When intermetallic TaW2Mo2 (110) (I4/mmm) is calculated with r2SCAN meta-GGA, the electron work function is 4.65 eV.